Calculated properties

formula & space group & case & functional & result \\
\hline
ordered Sn$_{0.25}$Ge$_{0.75}$Te & Cm & - & r2SCAN & shortest center-to-vertex distance in the Ge coordination polyhedron 2.802 Å; largest Ge–ligand distance in the first coordination shell 3.353 Å \\
wurtzite AlAs & P6$_{3}$mc & -1.2% uniaxial deformation along [11$\bar{2}$0] & GFN1-xTB (tight binding) & strain energy E$_{s}$ 0.769 meV/atom; uniaxial stress σ (positive in tension) -0.977 GPa \\